Computed values

Formula  Case  Theory  Remark  Defect level (+2/+1) above EV of 4H-SiC [eV]  Defect level (-1/-2) above EV of 4H-SiC [eV]
a Si vacancy near the interface of SiO2 on 4H-SiC(11-20)  2.3 Å into the 4H-SiC from interface 1  TASK  one site in one model; the defect moves or rebonds away from this site; the same calculation in HSE06 missed its lab check  0.84  1.37